Simulation summary

| formula | space group | functional | result |
|---|---|---|---|
| NaPS | P21/m | PBEsol | lowest q = 0 optical phonon frequency ν_opt (minus sign if imaginary) -137.5 cm-1 |
| HgZr3 | Pm-3n | PET-OMAD-S (machine-learned potential) | bulk elastic modulus 109 GPa |